compound, system, functional, remark, shortest Si-Ti bond distance [Å], longest Si–Ti bond [Å], minimum Si–Si bond length [Å], upper end of the Si–Si bond-length range [Å], bond length between surface Si and adsorbate Ga [Å]
pristine (001) facet of C54-type TiSi2, "surface Si atom (bonded to 4 Ti and 3 Si, and to Ga of the adsorbate; level with the adsorbate-free surface's top heavy atom) beside reacted GaMe3 (split into C2H6Ga (on Si and Ti) and CH3 (on Si and Ti)), adsorption density 0.64 nm⁻²", r²SCAN+rVV10, "the thin slab distorts; the surface is metastable, as it has a lower form; other products may be lower", 2.54, 2.90, 2.57, 2.61, 2.42